First-principles data

rev-vdW-DF2//r2SCAN+rVV10 predicts that the reaction O-W(NtBu)2(NMe2)* + NH2 → O-W(NtBu)2(NMeCH2)* + NH3 (hydrogen abstraction by a radical; following O-H* + W(NtBu)2(NMe2)2 → O-W(NtBu)2(NMe2)* + HNMe2; the grafted W is bonded to one O of the surface) on (101) surface of α-cristobalite SiO2 with 4.9 Q³ silanols per nm² (1.63 nm² supercell) (remark: not checked against measurements; no other adsorption site was searched) has a pre-reaction adsorption energy (negative = energetically favorable) of -0.17 eV.